DFT results

1. molybdenum disilicide (I4/mmm, #139), freestanding [110]-oriented nanowire, 0.95 nm in diameter,, 24 atoms/cell, cell formula Mo8Si16: RPBE on rescaled r²SCAN geometries (remark: partly reconstructed from the ideal cut; functionals differ widely on its moments) maximum magnetic moment per atomic site 0.00 μB
2. hydrogenated amorphous silicon nitride (SiN:H) with 20% H (modelled as Si44N62H26), reaction Si-N + H2O → Si-OH + H-N of one molecule with one Si-N bond, at one 1.76 Å bond picked as typical, with the attacked Si bonded to 4 N, and the leaving N to 3 Si at angles of 120° and 122° to the bond, before the molecule comes: r²SCAN+rVV10 (remark: the glass is a bond-switching model) net charge on the attacked Si by Bader partitioning 3.08 e, leaving N Bader charge -2.30 e
3. Cr on W's site beside O on Se's site in free-standing monolayer 2H-WSe2: rev-vdW-DF2 (remark: its spin or shape changed in this method; not checked against measurements) formation energy when neutral (from bcc Cr, O2 gas, bcc W and solid Se) -1.37 eV
4. single-layer GeSe with the SnS-type structure, ε_biaxial = +1%, homogeneous +P to −P switching, clamped cell: DFT-PBEsol (remark: not checked against measurements) energy barrier ΔE for ferroelectric switching 29.98 meV per 4-atom cell
5. AlCl* on Al-terminated θ-CuAl2(001): optB88-vdW//rev-vdW-DF2 (remark: the same calculation in rev-vdW-DF2 missed its lab check) energy of adsorption (negative = exothermic) -1.64 eV, ΔEf (vs. Al(s), HCl(g), H2(g)) -1.44 eV
6. bare Ru(0001), reaction SiCl4 → SiCl3* + Cl* (dissociative adsorption), 1.01 nm² cell: RPBE//r²SCAN+rVV10 (remark: not checked against measurements; other bonds change too) reaction energy relative to the separated reactants -1.22 eV
7. gas-phase dissociative ionization e⁻ + SeCl(OEt) → Se(OEt)⁺ + Cl + 2 e⁻: CCSD(T)//ωB97X-D3(BJ) (remark: not checked against measurements) reaction threshold energy from thermochemistry at 0 K 11.21 eV
8. YCuIn (P-62m), r2SCAN structure: DFT-HSE06 Sharvin conductance per unit area through the (0001) plane 0.578 ×10¹⁵ S/m², Sharvin conductance per unit area through the (10-10) plane 0.239 ×10¹⁵ S/m², Sharvin conductance per unit area through the (11-20) plane 0.239 ×10¹⁵ S/m², Sharvin conductance per unit area through the (10-11) plane 0.529 ×10¹⁵ S/m²
9. neutral Si atom interacting with a neutral Ti atom in vacuum, for the lowest state found, signed by the polarity of the titanium end: scalar-relativistic r²SCAN dipole moment at a separation of 0.15 Å -2.31 D, dipole moment at a separation of 0.2 Å -2.43 D, dipole moment at a separation of 0.25 Å 1.50 D, dipole moment at a separation of 0.3 Å -0.52 D, dipole moment at a separation of 0.35 Å 5.30 D, dipole moment at a separation of 0.4 Å 5.35 D
10. adsorbate-free anatase TiO2(101), ligand transfer O* + SF4 → O-SF3* + F*, which hands F to a top Ti atom (originally bonded to 5 O), 1.55 nm² surface cell: r²SCAN+rVV10 (remark: a ligand has nearly transferred in the adsorbed state) zero-point correction to the adsorption energy before reaction 0.01 eV
11. clean Ge(001)-(2×1), reaction Sb (adatom) + Ge (top layer) → Sb (top layer) + Ge (adatom) (an adatom's exchange into the top layer), 2.56 nm² surface cell: r²SCAN+rVV10 ZPVE correction to the activation barrier -0.02 eV, change in the calculated reaction energy on including ZPE 0.00 eV
12. wurtzite GaN (P63mc), B on Ga's site next to interstitial H, charge +1, atom: B with 3 N at 1.52 Å, part of the defect: HSE06 ΔSCF on r²SCAN geometries (remark: such values missed their lab check, which had only other elements) B 1s core-level shift with respect to B_Ga in the 0 charge state 0.43 eV
13. the gas-phase reaction [Al(OMe)3]2 → 2 Al(OMe)3: CCSD(T)//PBE0-D3(BJ) (remark: not checked against measurements) dissociation enthalpy at 298 K 268.6 kJ mol⁻¹
14. bare (0001)-oriented cobalt surface, ordered monolayer of the phosphonic acid C4H11O3P (R-PO(OH)2 → RPO3H* + ½ H2, R = butyl), surface density 3.81 molecules per nm², 1 in each cell: optB88-vdW on rev-vdW-DF2 geometries (remark: not checked against measurements; uncertain by about 0.2 μB) adsorbate-induced shift in the spin moment of the FM slab 0.0 μB per molecule
15. Mo(CO)6(ads) on Mo(111): RPBE//rev-vdW-DF2 (remark: the same calculation in rev-vdW-DF2 missed its lab check on binding energies) Gibbs adsorption energy within the harmonic approximation at 200 °C and 10 Pa -0.32 eV, Gibbs adsorption energy within the harmonic approximation at 300 °C and 10 Pa 0.01 eV, Gibbs adsorption energy within the harmonic approximation at 400 °C and 10 Pa 0.33 eV
16. the gas-phase ion-pair formation e⁻ + AlH(OSiMe3) → Al(OSiMe3)⁺ + H⁻ + e⁻: PBE0-D3(BJ)//ωB97X-D3(BJ) (remark: not checked against measurements) reaction threshold energy from thermochemistry at 0 K 9.33 eV